Calculated properties

Formula; Symmetry; System; Method; Remark; Result
Ca4AgCuN2; Amm2; (110) surface, 4.3 Å film; DFT (r2SCAN); -; surface energy γ 1.31 J/m2
palladium niobium sulfide PdNb2S6; #12; substitutional Mo impurity at the Nb site (Mo_{Nb}), 1 in 6; r²SCAN+D3(BJ); -; "a 11.83 Å; unit-cell parameter b 3.254 Å; unit-cell parameter c 9.889 Å; average nearest-neighbor distance at the 7-coordinate dopant site 2.457 Å; relative change in volume per atom -0.993 %"
BaPb4Te4S; Immm; -; hybrid DFT (HSE06); -; formation energy from the elements -0.78 eV atom⁻¹
magnesium mercury zinc telluride Mg3Hg2ZnTe6; #156; neutral vacant Mg site (Va_{Mg}) (site 3 of 3), 36-atom cell; DFT (PBEsol); doubtful; "total magnetization of the cell 0.378 Bohr magnetons; largest single-site spin moment (m_max) 0.067 Bohr magnetons"